Computed values

## cubic MoZn$_3$ [Pm$\bar{3}$m, #221]
r²SCAN results
single-crystal elastic constant C11: 248 GPa
single-crystal elastic constant C12: 107 GPa
single-crystal elastic constant C44: 104 GPa

## orthorhombic Sr$_5$SiSb$_2$ [Pnma, #62]
r2SCAN+rVV10 results
single-crystal elastic constant C11: 43.6 GPa
single-crystal elastic constant C12: 21.7 GPa
single-crystal elastic constant C13: 10.9 GPa
single-crystal elastic constant C22: 70.5 GPa
single-crystal elastic constant C23: 26.3 GPa
single-crystal elastic constant C33: 54.7 GPa

## EuI2 [Pnma]
r2SCAN+rVV10 results
single-crystal elastic constant C44: 7.3 GPa
single-crystal elastic constant C55: 10.4 GPa
single-crystal elastic constant C66: 13.9 GPa

## tetragonal La$_2$CoRhN [P4/mmm, #123]
r²SCAN results
single-crystal elastic constant C11: 177 GPa
single-crystal elastic constant C12: 72.7 GPa
single-crystal elastic constant C13: 55.5 GPa
single-crystal elastic constant C33: 270 GPa
single-crystal elastic constant C44: 22.6 GPa
single-crystal elastic constant C66: 37.3 GPa

## orthorhombic Y$_2$CoB$_{10}$ [Pbam, #55]
r²SCAN results
single-crystal elastic constant C44: 80.6 GPa
single-crystal elastic constant C55: 79.8 GPa
single-crystal elastic constant C66: 221 GPa

## tetragonal Sc$_5$Bi$_4$ [I4/m, #87]
r2SCAN+rVV10 results
single-crystal elastic constant C16: 6.5 GPa

## Y3Rh4Ga2 [C2/m]
r²SCAN results
single-crystal elastic constant C46: 9.0 GPa

## Na3BeAlSi2O8 [P21212]
r²SCAN results
single-crystal elastic constant C44: 51.2 GPa
single-crystal elastic constant C55: 70.2 GPa
single-crystal elastic constant C66: 71.6 GPa